First-principles data

a-InGaZnO₄ (cooling rate 3 K/ps), O atom (neighbours Ga at 1.81 Å (which has 4 O), Zn at 1.94 Å (5 O), Zn at 1.99 Å (3 O); 2.85 Å from the defect) at an O vacancy (charge 0; the missing O was bonded to 1 In, 1 Ga and 1 Zn; nearest metals In at 1.7 Å, Zn at 2.0 Å, Ga at 2.1 Å, Zn at 2.8 Å and Ga at 3.1 Å)
functional: HSE06 ΔSCF on r²SCAN geometries
remark: not checked against measurements; a learned potential made the glass; it may ionize in a larger cell
E_B(O 1s) − ⟨E_B(O 1s, defect-free film)⟩: -0.65 eV

α-quartz SiO2 [P3221], Ge on Si's site next to interstitial O, charge -2, atom: O with 1 Si at 1.67 Å and 1 Ge at 1.86 Å, part of the defect
functional: PBEsol ΔSCF on r²SCAN geometries
remark: such values missed their lab check
O 1s core-electron binding energy shift (ΔCEBE) relative to the pristine lattice: -4.39 eV